DFT results

Within DD-PBE0 on HSE06 geometries, N on the Si site in β-Si<sub>3</sub>N<sub>4</sub> (charge 0, spin 1/2, about C1 symmetry, nucleus: N with 3 N at 1.41 to 1.44 Å, part of the defect and with the most spin) is found to have an a<sub>iso</sub>(¹⁴N) of 117 MHz, a dipolar hyperfine coupling T of ¹⁴N (A∥ = A<sub>iso</sub> + 2T) of 29.6 MHz, an e²Qq/h (¹⁴N) of -5.48 MHz and a Voronoi spin population of the atom of 0.462 electrons.
Interstitial N neighboring Al replacing Ga in wurtzite GaN (charge 0, spin 1/2, about C1 symmetry, nucleus: N with 1 N at 1.36 Å, 2 Ga at 1.89 to 1.95 Å and 1 Al at 2.15 Å, part of the defect, 1.36 Å from the atom with the most spin) was studied in HSE06, where its a<sub>iso</sub>(¹⁴N) equals 6.47 MHz, its dipolar hyperfine coupling T of ¹⁴N (A∥ = A<sub>iso</sub> + 2T) equals 14.8 MHz, its e²Qq/h (¹⁴N) equals -4.39 MHz, its asymmetry parameter of the electric-field-gradient (EFG) tensor equals 0.41, its Voronoi spin population of the atom equals 0.259 electrons and its s-projected spin magnetization within the atom's PAW sphere equals 0.005 electrons.